Simulation summary

PBE0 run on PbCdBr₄ [P2/m, #10] finished: calculated E_gap = 4.20 eV